formula & space group & theory & result \\
\hline
NiGeIrO$_{6}$ & P$\bar{3}$1c & r2SCAN+U & linear pressure coefficient of E$_{g}$ -12.2 meV/GPa; calculated dE_g/d ln V 1.84 eV; calculated change in the smallest direct energy gap per unit volumetric strain 1.62 eV; volume dependence of the magnetic moment, ∂ln m/∂ln V 0.47; inverse volume compressibility 150 GPa \\
AgV2O6 & C2/c & r2SCAN meta-GGA & linear pressure coefficient of E$_{g}$ -32.1 meV/GPa; calculated dE_g/d ln V 0.97 eV; calculated change in the smallest direct energy gap per unit volumetric strain 0.07 eV; volume dependence of the magnetic moment, ∂ln m/∂ln V -0.13; inverse volume compressibility 30.3 GPa \\
NaSCN & Pnma & r2SCAN meta-GGA & linear pressure coefficient of E$_{g}$ -49.6 meV/GPa; calculated dE_g/d ln V 0.86 eV; calculated change in the smallest direct energy gap per unit volumetric strain 0.34 eV; inverse volume compressibility 17.2 GPa \\
Sr$_{4}$As$_{2}$O & I4/mmm & r2SCAN+rVV10 & linear pressure coefficient of E$_{g}$ -25.8 meV/GPa; calculated dE_g/d ln V 1.37 eV; calculated change in the smallest direct energy gap per unit volumetric strain 1.38 eV; inverse volume compressibility 52.9 GPa \\